Experiment gives PbSnO3 (phase not stated) a density of 8.1 g/cm³. With GGA-PBEsol, we obtain for cubic perovskite PbSnO3 in Pm-3m a D<sub>calc</sub> of 9.173 g/cm3, an average nearest-neighbor distance of 2.206 angstrom, an a-axis lattice constant of 4.075 angstrom and a mean nearest-neighbour (NN) distance of lead for a coordination number of 12 of 2.882 angstrom.